gray selenium, substitutional Bi (Bi_Se), 3.7% Bi doping / LDA (remark: doubtful) / M_tot per cell: 0.175 Bohr magnetons / highest spin magnetic moment among all atomic sites: 0.029 Bohr magnetons
cubic rubidium manganese fluoride, neutral Mn vacancy defect (Vac_Mn), 30-atom supercell / PBE / M_tot per cell: 3 Bohr magnetons / highest spin magnetic moment among all atomic sites: 4.068 Bohr magnetons
YGe2NbO8 in I-4, no. 82, neutral Ge vacancy defect (Vac_Ge) (site 2 of 2), 24-atom supercell / PBEsol / M_tot per cell: 4 Bohr magnetons / highest spin magnetic moment among all atomic sites: 0.564 Bohr magnetons
lead metaantimonate (PbSb2O6) in P-31m, no. 162, neutral Sb vacancy defect (Vac_Sb), 27-atom supercell / PBEsol0 (remark: doubtful) / M_tot per cell: 0.500 Bohr magnetons / highest spin magnetic moment among all atomic sites: 0.104 Bohr magnetons
NaLiNb2O6 in R3, no. 146, Cl substitutional on O (Cl_O) (site 1 of 2), 1 out of 24 / RPBE / M_tot per cell: 1 Bohr magnetons / highest spin magnetic moment among all atomic sites: 0.386 Bohr magnetons
willemite-II silicon nitride in I-43d, no. 220, C substitutional on N (C_N), 12.5% C doping / r2SCAN / M_tot per cell: 1 Bohr magnetons / highest spin magnetic moment among all atomic sites: 0.394 Bohr magnetons
GeSiO4 in C2221, no. 20, N substitutional on O (N_O) (site 1 of 2), 6.25% N doping / PBE / M_tot per cell: 1 Bohr magnetons / highest spin magnetic moment among all atomic sites: 0.564 Bohr magnetons
Al3NO3 in R-3m, no. 166, neutral Al vacancy defect (Vac_Al) (next to 1 N and 3 O), 28-atom supercell / PBEsol / M_tot per cell: 3 Bohr magnetons